{"compound": "ZrSnPtSe4S2", "space_group": "Cm", "method": "rev-vdW-DF2", "E_f [eV per atom]": -0.74}
{"compound": "LaCuIn3", "space_group": "I4mm", "method": "GAM", "remark": "doubtful: it includes the strain energy of another functional's geometry", "E_f [eV per atom]": -0.16}
{"compound": "TiRh2Al3", "space_group": "P4/mmm", "method": "r²SCAN", "E_f [eV per atom]": -0.91}
{"compound": "MgSc4PdCu2", "space_group": "R-3m", "method": "PBEsol", "E_f [eV per atom]": -0.34}